Simulation summary

With hybrid DFT (HSE06), we obtain for a nearest-neighbor H_i–Y_Al pair in wurtzite AlN (charge 0, spin 1/2, about Cs symmetry, nucleus: Al with 4 N at 1.85 to 1.93 Å and 1 H at 2.00 Å, 2.0 Å from the atom with the most spin, mean of 2 alike) (remark: this charge is never the stable one; the isotropic part lacks core polarization) an isotropic ²⁷Al hyperfine coupling a of -10.0 MHz and an axial ²⁷Al hyperfine coupling b (A∥ = a + 2b) of 0.84 MHz. Calculations on interstitial Mo in alpha-Al2O3 (R-3c) (charge +2, spin 1, about S6 symmetry, nucleus: Al with 6 O at 1.82 to 2.00 Å, 3.71 Å from the atom with the most spin, mean of 6 alike) with DD-PBE0 on HSE06 geometries (remark: the isotropic part lacks core polarization) yield an isotropic ²⁷Al hyperfine coupling a of 3.21 MHz and an axial ²⁷Al hyperfine coupling b (A∥ = a + 2b) of 0.56 MHz.